Ba3PbS2O10 in Cm, #8 was studied in PBE, where its volume equals 18 Å³ per atom.
Within PET-OMat-S (machine-learned potential), NiAl2O4 in Fd-3m, #227 is found to have a volume of 10 Å³ per atom.